{"compound": "CoNi₂Si₆", "space_group": "P3̄m1", "method": "DFT-r2SCAN", "mean density of states in a window of roughly ±0.2 eV centred on E_F [states/eV per atom]": 0.141}
{"compound": "YNb₂B₆", "space_group": "P6/mmm", "method": "r2SCAN+rVV10", "E_f [eV atom⁻¹]": -0.76}
{"compound": "CaGa₃", "space_group": "Pm3̄m", "method": "DFT-HSE06", "mean density of states in a window of roughly ±0.2 eV centred on E_F [states/eV per atom]": 0.393, "mean Fermi velocity ⟨v_F⟩ [10⁵ m/s]": 9.363, "polycrystalline shear modulus in the Voigt-Reuss-Hill approximation [GPa]": 34.09, "polycrystalline Young's modulus (Hill) [GPa]": 82.07, "c11 [GPa]": 84.74, "c12 [GPa]": 26.85}
{"compound": "ordered In₀.₂₅Ga₀.₂₅Al₀.₅P₀.₅Sb₀.₅", "space_group": "P2", "system": "-1.2% biaxial strain in the (001) plane", "method": "DFT-HSE06", "cell length a [Å]": 5.818, "lattice constant b [Å]": 5.864, "lattice parameter c [Å]": 5.977, "density [g cm⁻³]": 4.430, "average nearest-neighbor distance [Å]": 2.486, "distance from indium to the closest atom in its first coordination shell [Å]": 2.570}